According to PBEsol+SOC, Co₂MnVTa₂ [C2/m] has a density of states within about 0.2 eV of the Fermi level of 1.276 states/eV per atom, a largest spin moment on one atom of 1.147 μB and a largest orbital moment on one atom, in size of 0.033 μB.
According to r²SCAN, AlCu₂Ag [P4/mmm] has a density of states within about 0.2 eV of the Fermi level of 0.258 states/eV per atom and a mean Fermi velocity of 11.26 10⁵ m/s.
At the r²SCAN level, ZnCu₂Hf₃ [P4/mmm] shows a density of states within about 0.2 eV of the Fermi level of 0.632 states/eV per atom, a spin polarisation near the Fermi level of -14.22 % and a largest spin moment on one atom of 0.464 μB.
According to r²SCAN+rVV10, Cu₇Ti [Fm3̄m] (cell parameters taken from TiIr₇) has a density of states within about 0.2 eV of the Fermi level of 0.783 states/eV per atom and a spin polarisation near the Fermi level of 46.72 %.
According to r²SCAN, Bi₂PbZn [I4̄2d] has a density of states within about 0.2 eV of the Fermi level of 0.164 states/eV per atom.
At the vdW-DF3-opt1 level, L12 Pt3In [Pm-3m] (+3.6% uniaxial strain along [001]) shows a density of states within about 0.2 eV of the Fermi level of 0.786 states/eV per atom, a mean Fermi velocity of 3.796 10⁵ m/s and a uniaxial stress, positive in tension of 5.366 GPa.
According to GGA-PBEsol, HfCuPd3Zn [R3m] (on the lattice of HfMn3CuZn) has a density of states within about 0.2 eV of the Fermi level of 0.464 states/eV per atom.
At the optB88-vdW level, D022 NbAl3 [I4/mmm] shows a density of states within about 0.2 eV of the Fermi level of 0.163 states/eV per atom and a mean Fermi velocity of 2.838 10⁵ m/s.